Computed values

With r²SCAN molecular dynamics, we obtain for one impact of a neutral 50 eV Ar atom on hydroxylated monoclinic HfO2(-111), with 2.3 terminal OH and 2.3 bridging OH per nm², after 3.1 exchanges per nm² of OH for Cl (incident along the normal, aimed at a point 0.1 Å from the highest Hf atom, on a line that passes 1.87 Å from O at the top and 0.10 Å from Hf 1.0 Å below the top, slab at 0 K, depths below the host's highest atom, negative above it) (remark: the pseudopotentials make the closest collision's repulsion too high; the total energy wasn't well conserved; one trajectory, not a mean) a ΔPE at 416.9 fs of 12.40 eV.
Calculations on the recoil ejection of SiF from the surface of Si(110), with one H on each top Si atom, then modified (H replaced by F: 0.8 per nm²) (kick along the outward normal to the group SiF as a whole, which has 3 Si-Si bonds to the surface and whose Si lies 1.31 Å below the highest atom, 1.25 nm² cell at 0 K, one trajectory after a recoil of 10.1 eV) with r²SCAN molecular dynamics yield a ΔPE at 93.6 fs of 7.38 eV and a ΔPE at 120.6 fs of 7.72 eV.